Computed values

| formula | space group | theory | 3d-projected electron count per Zn site in the occupied bands | occupied Zn 3d band center relative to the valence band maximum [eV] | 6d-projected electron count per Pa site in the occupied bands | 5f-projected electron count per Pa site in the occupied bands | occupied Pa 5f band center relative to the valence band maximum [eV] | 4p-projected electron count per Br site in the occupied bands |
|---|---|---|---|---|---|---|---|---|
| Zn2PaBr8 | C2/m | r²SCAN+rVV10 | 10 | -7.71 | 2.3 | 1.9 | -1.26 | 5.4 |